First-principles data

PdNi3 (P63/mmc, #194) by DFT-PBEsol -> density of states within about 0.2 eV of the Fermi level 1.923 states/eV per atom, spin polarisation near the Fermi level -82.71 %, shear modulus (Hill average) 69.92 GPa, Young's modulus (Hill average) 189.5 GPa, elastic constant C11 327.4 GPa, elastic constant C12 171.0 GPa